gallium nitride, defect pair of Mn substituting for Ga and B substituting for Ga, charge -1, spin 5/2, about C1 symmetry, nucleus: Ga with 4 N at 1.91 to 1.96 Å, 3.17 Å from the atom with the most spin, mean of 2 alike
functional: DD-PBE0 on HSE06 geometries
CQ(⁶⁹Ga): -11.0 MHz
integrated spin magnetization in the atom's Voronoi volume: 0.008 electrons